Computed values

We ran PBEsol+SOC on CaSmPd$_2$As$_2$ (P$\bar{3}$m1, trigonal) and found that its average DOS within approximately ±0.2 eV of the Fermi level is 1.516 states/eV per atom, its largest atomic spin magnetic moment is 5.266 μ_B and its maximum absolute m$_{orb}$ over all atomic sites is 1.865 μ_B. We ran r²SCAN on La$_3$Au$_3$Al$_4$Ga$_2$ (Cm, monoclinic) and found that its shortest center-to-vertex distance in the Al coordination polyhedron is 2.573 angstrom and its longest Al bond length in the first coordination shell is 2.864 angstrom. We ran HSE06+D3 on ZrTiSe2S2 (P2/m) (-0.75% biaxial strain in the (100) plane) and found that its cell parameter a is 6.129 angstrom, its lattice parameter b is 3.572 angstrom, its c-axis lattice parameter is 6.174 angstrom, its ρ is 4.440 g cm⁻³, its average nearest-neighbor distance is 2.486 angstrom and its shortest center-to-vertex distance in the Se coordination polyhedron is 2.553 angstrom. We ran PBEsol on SrTa4O11 (P6322) (at 12 GPa) and found that its calculated energy gap is 3.81 eV.